Compound	Symmetry	Case	Method	Remark	Result
tetragonal PtNiAgAl3	P4mm	-	MACE-MPA-0 (machine-learned potential)	doubtful: it relaxed to a cell whose proportions differ from the given one's by over 8%	V/N 14 Å^3/atom
TaHfMo4	P-3m1	-	DFT-LDA	-	electronic density of states near the Fermi level (within about 0.2 eV) 0.697 states/eV per atom
monoclinic CuAl5	C2/m	-	mBEEF	-	electronic density of states near the Fermi level (within about 0.2 eV) 0.353 states/eV per atom
monoclinic GaIn2B2N5	Cm	-	GGA-PBEsol	doubtful	hole effective mass mh* harmonically averaged over directions 0.348 m_e
trigonal Y3CuZn2	P-3m1	in the unit cell of Y3AuZn2	r2SCAN+SOC	-	electronic density of states near the Fermi level (within about 0.2 eV) 0.795 states/eV per atom
tetragonal SrMg2InSn	I4mm	-	PET-OMAD-S (machine-learned potential)	-	formation energy -0.4 eV atom⁻¹
LaAgCuGa3	P-6m2	-	GGA-PBEsol	-	V/N 18 Å^3/atom
hexagonal ZnZr6Sn	P-6m2	-	PET-OMAD-S (machine-learned potential)	-	bulk modulus K 100 GPa